Relaxed structures from a DFT study of Bi on Ga's site in GaAs (F-43m)

They can include metastable forms and reference structures, such as a clean host or a free molecule. Learned potentials proposed many of the starting structures, and made any amorphous part.

A periodic cell (As128BiGa127, charge +2), relaxed in DD-r2SCAN (8.6% exact exchange):
256
Lattice="-11.3151 11.3151 11.3151 11.3151 -11.3151 11.3151 11.3151 11.3151 -11.3151" pbc="T T T"
Ga 11.306 8.502 -8.502
As 12.74 7.092 -7.092
As 9.9 9.907 -7.075
As 7.077 12.729 -7.066
Ga 11.264 5.722 -5.722
Ga 8.47 8.506 -5.672
As 12.865 4.38 -4.379
As 7.045 4.246 -4.246
As 9.896 7.097 -4.246
As 7.067 9.907 -4.243
As 4.242 12.731 -4.241
Ga 8.42 5.722 -2.879
Ga 5.63 2.829 -2.828
Bi 11.314 2.828 -2.828
Ga 16.998 2.829 -2.828
Ga 14.207 5.722 -2.778
Ga 5.641 8.502 -2.837
Ga 11.314 8.512 -2.828
Ga 8.483 11.322 -2.832
Ga 5.657 14.144 -2.828
Ga 2.825 16.97 -2.826
As 7.045 1.411 -1.41
As 18.396 1.413 -1.413
As 4.232 4.244 -1.413
As 15.583 4.247 -1.41
As 7.05 7.092 -1.402
As 12.732 7.097 -1.41
As 4.237 9.906 -1.414
As 9.898 9.91 -1.413
As 7.071 12.731 -1.415
As 4.242 15.557 -1.416
As 12.865 1.278 -1.277
As 9.763 4.38 -1.277
Ga 5.636 -0.015 0.016
Ga 16.988 0 0
Ga 2.82 2.826 0.003
Ga 0.001 5.655 -0.002
Ga 5.64 5.657 0
Ga 2.828 8.483 -0.006
Ga 8.486 8.502 0
Ga 5.659 11.315 -0.006
Ga 2.83 14.141 -0.007
Ga 5.654 16.966 0
Ga 2.822 19.798 0
Ga 11.264 -0.065 0.065
Ga 8.421 2.778 0.065
Ga 14.208 2.879 0.065
Ga 11.365 5.722 0.065
As 1.414 -1.409 1.409
As 7.066 -1.419 1.42
As 12.74 -1.436 1.436
As 18.39 -1.416 1.416
As -1.414 1.415 1.415
As 4.235 1.414 1.418
As 9.896 1.411 1.44
As 15.578 1.402 1.436
As 1.412 4.242 1.415
As 12.732 4.246 1.44
As 7.05 4.254 1.436
As 4.238 7.073 1.416
As 9.888 7.093 1.436
As 1.413 9.897 1.408
As 7.07 9.904 1.416
As 4.245 12.73 1.408
As 1.415 15.559 1.405
Ga 5.651 -2.835 2.835
Ga 11.306 -2.845 2.845
Ga 16.966 -2.824 2.824
Ga 2.822 0 2.832
Ga 8.47 -0.016 2.849
Ga 14.142 0 2.845
Ga 19.8 0.006 2.826
Ga -0.001 2.829 2.829
Ga 5.641 2.82 2.845
Ga 16.987 2.837 2.845
Ga -2.824 5.658 2.832
Ga 2.828 5.651 2.826
Ga 8.485 5.657 2.845
Ga 14.158 5.673 2.849
Ga 0.007 8.471 2.814
Ga 5.662 8.481 2.823
Ga 11.323 8.502 2.845
Ga 2.843 11.3 2.809
Ga 8.491 11.315 2.826
Ga -0.001 14.144 2.802
Ga 5.672 14.135 2.813
Ga 2.827 16.972 2.813
Ga 11.314 2.828 2.856
As 7.075 -4.243 4.243
As 12.729 -4.249 4.249
As 18.381 -4.239 4.239
As 4.243 -1.411 4.243
As 9.9 -1.418 4.25
As 15.558 -1.416 4.247
As 1.412 1.416 4.244
As 7.067 1.414 4.25
As -1.414 4.242 4.244
As 4.237 4.243 4.249
As 1.413 7.065 4.24
As 7.07 7.073 4.247
As -1.427 9.88 4.223
As 4.247 9.896 4.239
As 9.899 9.906 4.249
As 1.417 12.726 4.218
As 7.077 12.729 4.24
As -1.419 15.562 4.218
As 4.263 15.57 4.223
As 12.73 1.413 4.253
As 9.898 4.244 4.253
As 15.561 4.243 4.25
As 12.728 7.075 4.25
Ga 16.951 -5.642 5.642
Ga 2.843 8.466 5.642
Ga 0.049 11.25 5.593
Ga 5.677 11.3 5.643
Ga 2.892 14.093 5.593
Ga -2.895 14.194 5.593
Ga 5.673 -5.658 5.658
Ga 11.312 -5.661 5.661
Ga 2.827 -2.813 5.658
Ga 8.485 -2.832 5.664
Ga 14.137 -2.826 5.658
Ga -0.004 0.007 5.656
Ga 5.654 0 5.664
Ga 11.311 -0.002 5.665
Ga 16.969 0.006 5.658
Ga -2.827 2.831 5.661
Ga 2.825 2.826 5.661
Ga 8.483 2.825 5.665
Ga 14.145 2.832 5.665
Ga -5.656 5.658 5.664
Ga 0.002 5.65 5.656
Ga 5.659 5.651 5.658
Ga 11.317 5.659 5.665
Ga -2.83 8.47 5.659
Ga 8.491 8.483 5.658
As -1.552 12.593 6.935
As 7.081 -7.071 7.071
As 12.726 -7.073 7.073
As 4.263 -4.223 7.061
As 9.901 -4.244 7.073
As 15.55 -4.24 7.072
As 1.415 -1.405 7.071
As 7.076 -1.409 7.072
As 12.727 -1.414 7.074
As -1.415 1.416 7.073
As 4.242 1.415 7.073
As 9.9 1.415 7.074
As -4.244 4.242 7.074
As 1.413 4.241 7.073
As 7.071 4.242 7.073
As 12.728 4.242 7.074
As -1.417 7.062 7.071
As 4.245 7.065 7.072
As 9.901 7.071 7.074
As 15.552 7.066 7.072
As -4.265 9.88 7.061
As 1.417 9.875 7.069
As 7.078 9.897 7.072
As 12.727 9.901 7.074
As 4.268 12.726 7.069
Ga 2.892 11.25 8.436
Ga 11.314 -8.486 8.487
Ga 8.493 -5.656 8.49
Ga 14.135 -5.656 8.484
Ga 5.672 -2.813 8.495
Ga 11.314 -2.829 8.487
Ga 2.83 0.007 8.49
Ga 8.488 0.003 8.489
Ga 14.14 0.003 8.484
Ga -0.001 2.828 8.487
Ga 5.657 2.828 8.486
Ga 11.314 2.829 8.486
Ga -2.832 5.65 8.49
Ga 2.83 5.65 8.483
Ga 8.488 5.654 8.484
Ga -5.674 8.47 8.495
Ga -0.001 8.46 8.487
Ga 5.672 8.47 8.478
Ga 11.314 8.486 8.487
Ga -2.894 11.251 8.537
Ga 8.493 11.313 8.484
As 12.726 -9.9 9.901
As 9.902 -7.073 9.901
As 7.078 -4.24 9.901
As 12.727 -4.244 9.9
As 4.246 -1.408 9.901
As 9.901 -1.414 9.899
As 1.413 1.416 9.9
As 7.071 1.415 9.899
As 12.728 1.415 9.899
As -1.415 4.241 9.9
As 4.242 4.241 9.9
As 9.9 4.242 9.898
As -4.248 7.065 9.901
As 1.415 7.062 9.902
As 7.076 7.066 9.901
As 12.727 7.072 9.899
As -7.08 9.897 9.901
As -1.419 9.875 9.905
As 4.263 9.88 9.913
As 9.901 9.901 9.9
Ga 11.311 -11.312 11.313
Ga 8.493 -8.483 11.318
Ga 5.677 -5.642 11.331
Ga 2.843 -2.809 11.331
Ga 8.491 -2.826 11.316
Ga 0.002 0.007 11.318
Ga 5.659 0.006 11.315
Ga 11.317 -0.002 11.308
Ga -2.827 2.826 11.312
Ga 2.825 2.831 11.312
Ga 8.483 2.832 11.307
Ga -0.004 5.65 11.317
Ga 5.654 5.657 11.309
Ga 11.311 5.66 11.308
Ga -2.845 8.466 11.331
Ga 2.827 8.47 11.315
Ga 8.485 8.489 11.309
As 7.078 -7.072 12.734
As 4.247 -4.239 12.735
As 9.899 -4.249 12.724
As 1.413 -1.408 12.733
As 7.07 -1.415 12.726
As -1.414 1.416 12.729
As 4.237 1.414 12.724
As 9.898 1.413 12.72
As -4.239 4.243 12.724
As 1.412 4.241 12.729
As 7.067 4.243 12.723
As -7.072 7.073 12.726
As -1.415 7.065 12.733
As 4.243 7.068 12.731
As 9.9 7.075 12.723
Ga 5.662 -2.823 14.15
Ga 2.828 0.006 14.147
Ga 8.486 0 14.128
Ga -0.001 2.829 14.144
Ga 5.641 2.837 14.128
Ga -2.83 5.651 14.147
Ga 2.822 5.657 14.141
Ga 8.47 5.673 14.124
As 7.05 1.402 15.538
As 7.07 -4.247 15.558
As 4.238 -1.415 15.558
As 1.412 1.415 15.559
As -1.414 4.242 15.559
As 4.235 4.243 15.555
Ga 2.828 -2.826 16.979
Ga 0.001 0.003 16.976
Ga 5.64 0 16.974
Ga -2.822 2.825 16.971
Ga 2.82 2.832 16.971
As -1.413 1.415 18.388
As 4.232 1.413 18.386
Ga 2.82 -0.002 19.805

A periodic cell (As128BiGa127, charge +1, net moment 1 μB), relaxed in DD-r2SCAN (8.6% exact exchange):
256
Lattice="-11.3151 11.3151 11.3151 11.3151 -11.3151 11.3151 11.3151 11.3151 -11.3151" pbc="T T T"
Ga 11.313 8.488 -8.49
As 9.897 9.9 -7.076
As 7.074 12.724 -7.069
Ga 5.655 5.661 -5.657
Ga 8.463 8.49 -5.68
As 9.867 7.063 -4.276
As 4.242 7.073 -4.242
As 7.067 9.9 -4.245
As 4.243 12.717 -4.231
Ga 14.168 5.595 -2.891
Ga 11.252 8.511 -2.891
Ga 5.655 2.829 -2.825
Ga 2.83 5.665 -2.822
Ga 8.473 5.655 -2.831
Ga 5.653 8.488 -2.83
Ga 2.826 11.308 -2.822
Ga 8.474 11.323 -2.837
Ga 5.653 14.144 -2.827
Ga 2.827 16.971 -2.825
As 12.56 6.903 -1.583
As 1.415 1.414 -1.413
As 4.242 4.244 -1.413
As 9.867 4.21 -1.423
As 15.559 4.229 -1.416
As 1.414 7.075 -1.411
As 7.066 7.071 -1.416
As 4.242 9.898 -1.411
As 9.886 9.902 -1.416
As 1.414 12.729 -1.413
As 7.067 12.732 -1.413
As 4.241 15.559 -1.413
As 1.417 18.39 -1.414
Ga 11.313 -0.004 0.002
Ga 2.828 2.829 0
Ga 8.463 2.806 0.004
Ga 14.143 2.813 0
Ga 11.252 5.595 0.025
Ga 0.003 5.656 -0.001
Ga 5.653 5.656 0.002
Ga 2.828 8.486 0
Ga 8.47 8.486 0
Ga 0.003 11.316 0.002
Ga 5.653 11.316 -0.001
Ga 2.828 14.144 0
Ga 0.006 16.98 0.002
As 7.071 -1.416 1.414
As 18.386 -1.415 1.413
As -1.403 1.402 1.415
As 4.241 1.414 1.414
As 9.897 1.41 1.414
As 15.559 1.409 1.416
As 1.414 4.244 1.413
As 7.067 4.241 1.414
As 12.727 4.229 1.416
As -1.41 7.071 1.416
As 4.242 7.075 1.412
As 9.886 7.07 1.416
As 1.414 9.898 1.412
As 7.066 9.902 1.416
As -1.411 12.732 1.414
As 4.242 12.729 1.413
As 1.415 15.559 1.414
As -1.415 18.388 1.414
Ga 2.827 0.001 2.825
Ga 8.485 -0.004 2.827
Ga 14.142 -0.004 2.83
Ga 19.8 -0.002 2.825
Ga 0.001 2.829 2.825
Ga 5.653 2.829 2.827
Ga 11.306 2.817 2.837
Ga 16.974 2.816 2.831
Ga 8.474 5.649 2.837
Ga -2.817 5.655 2.831
Ga 2.826 5.665 2.822
Ga 0.003 8.488 2.83
Ga 5.653 8.485 2.83
Ga -2.818 11.323 2.837
Ga 2.83 11.308 2.822
Ga 8.473 11.317 2.831
Ga 0.003 14.144 2.827
Ga 5.655 14.144 2.825
Ga -2.829 16.976 2.827
Ga 2.83 16.971 2.825
Ga 14.118 5.595 2.892
Ga 11.251 8.461 2.892
As 12.73 -4.242 4.243
As 4.244 -1.413 4.238
As 9.912 -1.414 4.231
As 15.556 -1.415 4.243
As 1.414 1.417 4.239
As 7.074 1.417 4.238
As 12.729 1.41 4.246
As -1.41 4.241 4.246
As 9.898 4.241 4.245
As 4.243 4.255 4.231
As 1.414 7.073 4.243
As 7.067 7.073 4.246
As -1.411 9.9 4.246
As 4.242 9.899 4.243
As -4.242 12.731 4.245
As 1.413 12.717 4.231
As 7.066 12.732 4.246
As -1.418 15.556 4.238
As 4.242 15.556 4.239
As 1.412 18.386 4.238
As 15.566 4.21 4.276
As -4.211 7.063 4.276
As 12.727 7.07 4.257
As 9.867 9.909 4.276
Ga 2.828 -2.829 5.642
Ga 8.508 -2.833 5.635
Ga -0.009 0.008 5.646
Ga 5.659 0.002 5.645
Ga 2.824 2.851 5.635
Ga 2.832 14.121 5.635
Ga -0.003 16.97 5.645
Ga 11.318 -5.656 5.658
Ga 14.143 -2.829 5.658
Ga 11.316 -0.004 5.658
Ga 16.968 -0.002 5.658
Ga -2.831 2.831 5.656
Ga 8.484 2.827 5.66
Ga 14.139 2.806 5.68
Ga 11.306 5.649 5.669
Ga -5.656 5.655 5.67
Ga 0.001 5.661 5.658
Ga 5.653 5.659 5.658
Ga -2.807 8.49 5.68
Ga 2.828 8.486 5.658
Ga 8.463 8.482 5.68
Ga -5.65 11.323 5.669
Ga 0.003 11.313 5.658
Ga 5.655 11.311 5.658
Ga -2.828 14.146 5.66
As 7.104 -1.406 7.039
As 4.251 1.447 7.039
As 1.405 15.525 7.039
As 12.728 -7.06 7.084
As 4.244 -4.245 7.058
As 9.904 -4.243 7.07
As 1.412 -1.413 7.058
As 12.729 -1.416 7.073
As -1.417 1.416 7.07
As 9.906 1.417 7.07
As -4.241 4.241 7.078
As 1.414 4.247 7.07
As 7.074 4.249 7.07
As 12.729 4.241 7.076
As -7.071 7.071 7.077
As -1.403 7.071 7.084
As 4.241 7.073 7.073
As 9.898 7.073 7.076
As -4.241 9.9 7.076
As 1.415 9.9 7.073
As 7.059 9.901 7.084
As -7.073 12.732 7.076
As -1.418 12.724 7.07
As 4.242 12.725 7.07
As -4.249 15.556 7.07
Ga 5.72 -2.854 8.423
Ga 2.803 0.063 8.423
Ga 11.318 -8.486 8.488
Ga 8.497 -5.666 8.478
Ga 11.318 -2.83 8.485
Ga 8.498 0.002 8.484
Ga -0.009 2.84 8.478
Ga 5.659 2.841 8.484
Ga 11.316 2.829 8.49
Ga -2.83 5.661 8.488
Ga 2.827 5.661 8.485
Ga 8.485 5.659 8.49
Ga -5.657 8.488 8.49
Ga 0.006 8.488 8.494
Ga 5.65 8.484 8.494
Ga 11.313 8.485 8.49
Ga -8.485 11.316 8.49
Ga -2.829 11.313 8.49
Ga 2.83 11.311 8.485
Ga 8.486 11.311 8.488
Ga -0.003 14.131 8.484
Ga 5.665 14.132 8.478
As 4.412 -1.245 9.731
As 9.904 -7.074 9.902
As 7.085 -4.245 9.899
As 9.905 -1.413 9.9
As 1.412 1.428 9.899
As 7.104 1.447 9.892
As -1.418 4.247 9.902
As 4.244 4.248 9.9
As 9.912 4.255 9.9
As -4.244 7.073 9.902
As 1.417 7.072 9.904
As 7.071 7.073 9.902
As -7.075 9.898 9.901
As -1.415 9.9 9.902
As 4.24 9.901 9.904
As 9.901 9.899 9.902
As -4.256 12.717 9.9
As 1.412 12.724 9.9
As 7.074 12.725 9.902
Ga 8.508 -8.509 11.311
Ga 5.72 -5.721 11.29
Bi 2.828 -2.828 11.315
Ga 8.501 -2.829 11.315
Ga -0.064 0.063 11.29
Ga 5.72 0.063 11.34
Ga 2.828 2.844 11.315
Ga -2.852 2.851 11.311
Ga 8.508 2.851 11.319
Ga -5.665 5.665 11.313
Ga -0.002 5.661 11.314
Ga 5.658 5.661 11.317
Ga -8.487 8.486 11.315
Ga -2.829 8.486 11.315
Ga 2.828 8.486 11.315
Ga 8.486 8.486 11.315
Ga -11.309 11.308 11.313
Ga -5.665 11.308 11.317
Ga 5.658 11.311 11.314
As 7.104 -7.105 12.738
As 7.085 -1.413 12.731
As -1.448 1.447 12.738
As 4.244 1.428 12.731
As 1.412 4.248 12.731
As 7.074 4.247 12.729
As -4.256 4.255 12.73
As -7.075 7.075 12.73
As -1.415 7.073 12.728
As 4.24 7.072 12.727
As -9.899 9.898 12.73
As 1.417 9.901 12.727
As 4.412 -4.413 12.899
As 1.244 -1.245 12.899
Ga -0.003 2.841 14.146
Ga -2.829 5.659 14.14
Ga 2.83 5.661 14.145
Ga -5.657 8.485 14.141
Ga 0.006 8.484 14.137
Ga 5.65 8.488 14.137
Ga 5.72 -2.804 14.207
Ga 2.853 0.063 14.207
Ga 5.665 2.84 14.152
As 7.059 7.071 15.546
As 4.244 -1.413 15.572
As 1.405 1.447 15.591
As -1.418 4.249 15.561
As 4.242 4.247 15.561
As -4.241 7.073 15.554
Ga 2.828 -2.829 16.988
Ga -0.003 0.002 16.985
Ga -2.827 2.827 16.971
Ga 2.832 2.851 16.995
Ga -5.65 5.649 16.961
As 1.412 -1.413 18.392
As -1.418 1.417 18.393
As -4.242 4.241 18.385

A periodic cell (As128BiGa127), relaxed in DD-r2SCAN (8.6% exact exchange):
256
Lattice="-11.3151 11.3151 11.3151 11.3151 -11.3151 11.3151 11.3151 11.3151 -11.3151" pbc="T T T"
Ga 11.313 8.426 -8.426
Ga 8.425 11.314 -8.425
As 7.072 7.073 -7.072
As 9.899 9.9 -7.068
As 12.734 7.028 -7.028
As 7.027 12.735 -7.028
Ga 5.658 5.659 -5.658
Ga 8.484 8.485 -5.653
Ga 11.314 5.629 -5.629
Ga 5.628 11.315 -5.628
As 7.077 4.247 -4.246
As 12.729 4.225 -4.225
As 4.246 7.079 -4.246
As 9.901 7.07 -4.241
As 7.069 9.902 -4.241
As 4.224 12.731 -4.224
Ga 5.665 2.833 -2.833
Ga 11.313 2.818 -2.817
Ga 16.968 2.83 -2.83
Ga 2.832 5.666 -2.833
Ga 8.488 5.66 -2.827
Ga 14.141 5.655 -2.825
Ga 5.659 8.489 -2.827
Ga 11.314 8.485 -2.828
Ga 2.817 11.314 -2.817
Ga 8.484 11.315 -2.829
Ga 5.654 14.142 -2.825
Ga 2.829 16.969 -2.83
As 1.606 1.608 -1.607
As 7.072 1.416 -1.415
As 12.731 1.409 -1.409
As 18.382 1.415 -1.414
As 9.9 4.242 -1.413
As 15.555 4.245 -1.413
As 4.285 4.287 -1.42
As 1.415 7.073 -1.415
As 7.089 7.09 -1.415
As 12.727 7.073 -1.414
As 4.241 9.901 -1.413
As 9.905 9.906 -1.416
As 1.408 12.732 -1.409
As 7.072 12.728 -1.414
As 4.244 15.557 -1.413
As 1.413 18.384 -1.414
Ga 5.662 0 0.001
Ga 11.314 0 0
Ga 16.966 0 0.001
Bi 22.627 -0.001 -0.001
Ga 8.485 2.83 0.001
Ga 14.143 2.83 0.001
Ga 2.888 2.889 0.002
Ga -0.001 5.663 0.001
Ga 5.685 5.686 0.001
Ga 11.314 5.658 0.001
Ga 2.828 8.486 0
Ga 8.496 8.497 0.002
Ga -0.001 11.315 0.001
Ga 5.656 11.315 0
Ga 2.828 14.144 0.001
Ga -0.001 16.967 0
As 7.072 -1.416 1.416
As 12.731 -1.409 1.41
As 18.382 -1.415 1.415
As 4.246 1.415 1.415
As 9.897 1.409 1.41
As 15.556 1.416 1.416
As 1.413 4.247 1.415
As 7.072 4.245 1.414
As 12.728 4.242 1.414
As -1.417 7.073 1.416
As 4.244 7.074 1.414
As 9.901 7.073 1.415
As 1.408 9.898 1.41
As 7.072 9.902 1.415
As -1.41 12.732 1.41
As 4.241 12.73 1.414
As 1.415 15.557 1.416
As -1.416 18.383 1.415
As 1.606 -1.607 1.608
As -1.609 1.608 1.608
Ga 5.665 -2.833 2.834
Ga 11.313 -2.818 2.818
Ga 16.968 -2.83 2.831
Ga 8.485 0 2.83
Ga 14.143 0 2.83
Ga 5.66 2.83 2.831
Ga 11.315 2.818 2.818
Ga 16.963 2.833 2.834
Ga -2.835 5.666 2.834
Ga 2.829 5.661 2.831
Ga 8.487 5.655 2.826
Ga 14.14 5.66 2.828
Ga -0.001 8.486 2.83
Ga 5.654 8.488 2.826
Ga 11.314 8.486 2.83
Ga -2.819 11.314 2.818
Ga 2.817 11.316 2.818
Ga 8.484 11.315 2.83
Ga -0.001 14.144 2.83
Ga 5.659 14.141 2.828
Ga -2.831 16.969 2.831
Ga 2.832 16.964 2.834
Ga 2.888 0.001 2.89
Ga 0 2.889 2.89
As 7.077 -4.247 4.247
As 12.729 -4.225 4.225
As 9.9 -1.413 4.243
As 15.555 -1.413 4.245
As 1.413 1.415 4.247
As 7.072 1.413 4.245
As 12.728 1.413 4.243
As 4.241 4.242 4.243
As 9.898 4.225 4.225
As 15.55 4.247 4.247
As -4.248 7.079 4.247
As 1.412 7.074 4.245
As 7.067 7.068 4.237
As 12.727 7.07 4.242
As -1.414 9.901 4.243
As 4.224 9.9 4.225
As 9.898 9.899 4.243
As -4.226 12.731 4.226
As 1.412 12.73 4.243
As 7.069 12.728 4.242
As -1.415 15.557 4.245
As 4.246 15.552 4.247
As 4.285 -1.42 4.287
As -1.421 4.287 4.287
Ga 11.314 -5.629 5.629
Ga 11.314 5.629 5.629
Ga 8.48 8.482 5.65
Ga -5.63 11.315 5.63
Ga 5.628 11.315 5.629
Ga 5.658 -5.659 5.659
Ga 2.832 -2.833 5.666
Ga 8.488 -2.827 5.66
Ga 14.141 -2.826 5.656
Ga -0.001 0 5.664
Ga 5.685 0 5.687
Ga 11.314 0 5.658
Ga -2.835 2.833 5.667
Ga 2.829 2.83 5.662
Ga 8.487 2.826 5.656
Ga 14.14 2.827 5.66
Ga -5.66 5.659 5.659
Ga -0.001 5.686 5.687
Ga 5.655 5.656 5.657
Ga -2.828 8.489 5.66
Ga 2.824 8.488 5.656
Ga -0.001 11.315 5.658
Ga -2.827 14.142 5.656
Ga 2.826 14.141 5.66
As 12.734 -7.028 7.029
As 9.894 7.028 7.029
As 7.027 9.895 7.029
As -7.03 12.735 7.029
As 7.072 -7.073 7.073
As 4.246 -4.247 7.079
As 9.901 -4.241 7.071
As 1.415 -1.416 7.073
As 7.089 -1.416 7.091
As 12.727 -1.414 7.073
As -1.417 1.416 7.073
As 4.244 1.413 7.074
As 9.901 1.414 7.073
As -4.248 4.247 7.079
As 1.412 4.245 7.074
As 7.067 4.236 7.069
As 12.727 4.242 7.071
As -7.074 7.073 7.073
As -1.417 7.09 7.091
As 4.235 7.068 7.069
As -4.243 9.902 7.071
As 1.413 9.902 7.073
As -1.416 12.728 7.073
As 4.24 12.729 7.071
Ga 11.313 -8.426 8.427
Ga 11.315 8.426 8.426
Ga -8.427 11.314 8.427
Ga 8.425 11.316 8.426
Ga 8.484 -5.654 8.486
Ga 5.659 -2.827 8.49
Ga 11.314 -2.829 8.486
Ga 2.828 0 8.487
Ga 8.496 0.001 8.498
Ga -0.001 2.83 8.487
Ga 5.654 2.825 8.488
Ga 11.314 2.829 8.486
Ga 8.48 5.649 8.482
Ga -2.828 5.66 8.49
Ga 2.825 5.655 8.488
Ga -5.655 8.485 8.485
Ga 0 8.497 8.498
Ga 5.648 8.482 8.482
Ga -2.83 11.315 8.486
Ga 2.828 11.315 8.486
As 9.705 9.706 9.706
As 9.899 -7.068 9.901
As 7.069 -4.241 9.902
As 4.241 -1.413 9.901
As 9.905 -1.417 9.906
As 1.408 1.409 9.899
As 7.072 1.414 9.903
As -1.414 4.242 9.901
As 4.224 4.225 9.9
As 9.898 4.242 9.9
As 7.027 7.028 9.895
As -4.243 7.07 9.902
As 1.413 7.073 9.903
As -7.07 9.901 9.901
As -1.418 9.906 9.906
As 4.241 9.899 9.9
Ga 8.425 -8.426 11.315
Ga 5.628 -5.629 11.315
Ga 2.817 -2.818 11.314
Ga 8.484 -2.829 11.316
Ga -0.001 0 11.316
Ga 5.656 0 11.316
Ga -2.819 2.818 11.314
Ga 2.816 2.818 11.317
Ga 8.484 2.829 11.316
Ga -5.63 5.629 11.316
Ga 5.627 5.629 11.316
Ga -0.001 5.658 11.316
Ga -8.427 8.426 11.315
Ga 8.424 8.426 11.316
Ga -2.83 8.485 11.316
Ga 2.828 8.486 11.316
As 7.027 -7.028 12.736
As 4.224 -4.225 12.731
As 1.408 -1.409 12.732
As 7.072 -1.414 12.729
As -1.41 1.409 12.732
As 4.241 1.413 12.73
As -4.226 4.225 12.731
As 1.412 4.242 12.73
As 7.069 4.242 12.729
As -7.03 7.029 12.736
As -1.416 7.073 12.729
As 4.24 7.07 12.729
Ga 5.654 -2.826 14.143
Ga 2.828 0 14.145
Ga -0.001 2.83 14.145
Ga 5.659 2.827 14.141
Ga -2.827 5.655 14.143
Ga 2.826 5.66 14.141
As 4.244 -1.413 15.557
As 1.415 1.416 15.558
As -1.415 4.245 15.557
As 4.246 4.247 15.552
Ga 2.829 -2.83 16.97
Ga -0.001 0 16.968
Ga -2.831 2.83 16.97
Ga 2.832 2.833 16.965
As 1.413 -1.414 18.384
As -1.416 1.415 18.384
